DFT results

PdPt<sub>4</sub>La (space group P-6m2) | SG4 | calculated band gap 0.0 eV
BiNa<sub>3</sub>S<sub>4</sub> (space group I-43m), on the lattice of Na3SbS4 | r2SCANh | calculated band gap 1.8 eV
MgLa2SiO6 (space group I4/m), +1.2% biaxial strain in the (001) plane | mBEEF | calculated band gap 4.4 eV
RbCdSbBr3Cl3 (space group P1) | SOGGA | calculated band gap 3.1 eV
NbW2S4 (space group C2/m) | optB88-vdW | calculated band gap 0.0 eV
ordered Sc<sub>0.75</sub>In<sub>0.25</sub>N (space group I4/mmm), +2% uniaxial strain along [001] | DFT-HSE06 | calculated band gap 1.6 eV
BiGaO3 (space group Cm), at 3 GPa | DFT-HSE06 | calculated band gap 3.2 eV
SbSF (space group Pnma) | r2SCAN+D3(BJ)-ATM+SOC | calculated band gap 1.7 eV